{"compound": "Se segregated at the Σ5 (210)[001] symmetric tilt grain boundary in fcc Cu", "system": "one solute atom per 0.86 nm²", "method": "DFT (r2SCAN)", "remark": "not checked against measurements", "FS segregation energy with the solute staying at the site exposed by cleavage, substitutional site in bulk Cu as zero (negative = bound) [eV]": -2.58}